Calculated properties

* slab model of the monoclinic HfO2 (001) surface (P21/c, free-standing, 6 cation layers), clean surface, 1×2 supercell: r2SCAN+rVV10 (remark: not checked against measurements) specific surface energy (mean of both faces) 2.0 J/m2, energy with respect to the bulk monoclinic (P21/c) phase 536.1 meV per cation, absolute vacuum-level difference between the two surfaces 0.00 eV
* elementary step *AlH → *Al + *H on Cu(111): harmonic transition-state theory on RPBE//rev-vdW-DF2 log10 of the forward rate coefficient in s⁻¹ at 200 °C 5.7, log10 of the forward rate coefficient in s⁻¹ at 300 °C 7.0, log10 of the forward rate coefficient in s⁻¹ at 400 °C 7.9, log10 of the reverse rate constant in s⁻¹ at 300 °C, per site at unit coverages 10.8
* reaction MoHCp2* → MoCp2* + H* on Si-terminated Mo3Si(110): optB88-vdW//rev-vdW-DF2 (remark: the same calculation in rev-vdW-DF2 missed its lab check) activation barrier relative to the adsorbed reactant 0.49 eV
* rutile GeO2 [P42/mnm], P on Ge's site, charge +1, no free-carrier scattering, 1e20 defects/cm³, averaged over directions: PBEsol (partly with r2SCAN force constants) + T-matrix and Boltzmann transport (remark: the same calculation in r2SCAN missed its lab check on dopants that give free carriers) lattice thermal conductivity at room temperature with defect scattering from the mass difference only 42.5 W m-1 K-1